Simulation summary

NiSn2 [I4/mcm, No. 140] was studied in BEEF-vdW, where its DOS near EF (about ±0.4 eV) equals 0.464 states/eV per atom.

the (100) Ni2Ge3O8 surface [C2/m, No. 12] (14.1 Å film) was studied in hybrid DFT (HSE06), where its largest local magnetic moment (spin contribution) equals 1.743 μB.

Within r2SCAN+D3(BJ), ScPoBr [Pmmn] is found to have a cell parameter a of 3.989 Å, a unit cell dimension b of 5.970 Å and a unit-cell parameter c of 7.974 Å.

ordered Ta0.4375Nb0.5625 [Pm-3m, No. 221] was studied in hybrid DFT (HSE06), where its DOS near EF (about ±0.4 eV) equals 1.172 states/eV per atom.

Within DFT (PBEsol), the (110) surface of NaCoF3 [Cmcm] (8.5 Å film) is found to have a vacuum work function of 4.44 eV.

CaHgI2 [R-3m, No. 166] was studied in WC (remark: doubtful: it relaxed to a cell whose proportions differ from the given one's by over 8%), where its lowest Γ-point phonon frequency excluding acoustic modes (imaginary reported as negative) equals 25.67 cm⁻¹.

TiNi4Cu3 [I4/mmm] was studied in PET-OMat-S (machine-learned potential), where its bulk elastic modulus equals 172 GPa.

A substitutional germanium impurity at the gallium site (Ge_Ga) (next to 4 Sb) in ordered GaAs0.5Sb0.5 [P3m1, No. 156] (1 in 16) was studied in AM05 (remark: doubtful: it includes the strain energy of another functional's geometry), where its substitution energy E_sub equals 0.89 eV.

Within MACE-MPA-0 (machine-learned potential), TaNbO5 [Cm, No. 8] is found to have a bulk elastic modulus of 67 GPa.

A (100) film of Sc5HfN4 (about 13 Å thick (on the ordered crystal's own axes)) was studied in v2-sregTM, where its DOS near EF (about ±0.2 eV) equals 0.459 states/eV per atom.

Within r2SCAN+rVV10, a substitutional tellurium impurity at the scandium site (Te_Sc) in zircon-type ScVO4 (1 in 8) is found to have a total spin magnetic moment of the cell of 1 μB and a largest local magnetic moment (spin contribution) of 0.702 μB.

Within SG4, a neutral missing rhodium atom (v_Rh) (12-fold site) in Rh3Ge2 [P-3m1, No. 164] (30-atom cell, Ge-rich) (remark: doubtful: it includes the strain energy of another functional's geometry) is found to have an energy of formation of 0.89 eV.

Within r2SCAN+rVV10, a 2D form of MnTeMoO6 [P21212, No. 18] (2 layers) (remark: not the ground state) is found to have an IP of 6.39 eV.

Within HSE12s, PdPtCu2 [P4/mmm, No. 123] (remark: doubtful: it includes the strain energy of another functional's geometry) is found to have a mixing energy relative to PdCu and PtCu in the Pm-3m structure of -8.084 meV per atom.

Pt was studied in DFT (r2SCAN), where its DOS near EF (about ±0.4 eV) equals 1.492 states/eV per atom, its G_Hill equals 53.54 GPa, its Hill Young's modulus EH equals 150.8 GPa, its single-crystal elastic constant C11 equals 334.9 GPa, its single-crystal elastic constant C12 equals 243.2 GPa and its single-crystal elastic constant C44 equals 59.38 GPa. In experiments on Pt (Fm-3m), the shear modulus is 60.4 GPa (polycrystal), the Young's modulus is 170 GPa (fcc, 293 K), the C11 is 347 GPa (cubic, single crystal, 298 K), the C12 is 250.7 GPa (single crystal, 300 K) and the C44 is 76.5 GPa (single crystal, 300 K).

the (010) ordered Sc0.6In0.2Ga0.2N surface [Imm2, No. 44] (9.0 Å film) was studied in MS0 (remark: doubtful: it includes the strain energy of another functional's geometry), where its surface energy equals 1.01 J m-2.

A neutral oxygen interstitial (O_i) in RuIr3O8 [Immm, No. 71] (24-atom cell, from the pure elements) was studied in DFT (r2SCAN), where its energy of formation equals 3.66 eV.

Within DFT (PBEsol), Sc2AsSb [P4/mmm] is found to have a volume of 22.2 Å³/atom.

L12 VCo3 was studied in hybrid DFT (HSE06), where its DOS near EF (about ±0.4 eV) equals 0.352 states/eV per atom.

Within DFT (r2SCAN), the (10-10) surface of HgPo [P3121] (5.3 Å film) is found to have a calculated minimum direct energy gap of 0.677 eV.

Mo2Ir5Pt [Amm2, No. 38] was studied in MACE-MPA-0 (machine-learned potential), where its G_Hill equals 190.2 GPa, its Hill Young's modulus EH equals 487.0 GPa, its Γ-point frequency of the computational cell's topmost phonon branch equals 199.2 cm⁻¹, its mixing energy relative to MoIr3 and MoPt3 in the P63/mmc structure equals 26.90 meV per atom, its Poisson's ratio (Voigt–Reuss–Hill average) equals 0.281 and its isotropic aggregate VP equals 5.701 km s⁻¹.

In4Ag7AuBi2Sb2 [Cm, No. 8] was studied in PET-OMAD-S (machine-learned potential), where its enthalpy of formation equals 0.01 eV atom⁻¹.

W4Mo5 [I4/mmm, No. 139] was studied in PET-MAD-S 1.6 (machine-learned potential), where its volume equals 15.9 Å³/atom.

Within DFT (PBEsol), a substitutional zinc impurity at the silver site (Zn_Ag) in BaAg2F8 [I422, No. 97] (1 in 6) is found to have a total spin magnetic moment of the cell of 1 μB and a largest local magnetic moment (spin contribution) of 0.272 μB.

Au6InSb [P-6m2, No. 187] was studied in hybrid DFT (HSE06), where its volume equals 19.0 Å³/atom.

CoNi5 [P-6m2, No. 187] was studied in MEAM (force field), where its volume equals 11.0 Å³/atom.

Within HISS, the (110) K2ZrF6 surface [C2/c, No. 15] (11.3 Å film) is found to have an electron affinity (EA) of 0.52 eV.

the (010) MgV2Se4 surface [C2/m, No. 12] (6.8 Å film) was studied in DFT (r2SCAN), where its IP equals 5.20 eV.

Pd2CoNiGe2 [P-4m2] was studied in DFT (r2SCAN), where its calculated band-gap energy equals 0.00 eV.

ordered ScTe0.25Se0.75 [Pmmm, No. 47] was studied in hybrid DFT (HSE06), where its DOS near EF (about ±0.4 eV) equals 0.509 states/eV per atom.

Within TPSS, a neutral K vacancy (4-fold site) in K6Fe2O5 [Cm] (26-atom cell, from the pure elements) (remark: doubtful: it includes the strain energy of another functional's geometry) is found to have an energy of formation of -1.58 eV.

Fe2RuSn3 [Imma, No. 74] was studied in DFT (PBEsol), where its theoretical density equals 8.757 g/cc, its ⟨dNN⟩ equals 2.598 Å, its cell parameter a equals 8.773 Å, its unit cell dimension b equals 9.176 Å, its unit-cell parameter c equals 5.361 Å and its mean interatomic distance between iron and its 10 nearest neighbouring atoms equals 2.665 Å.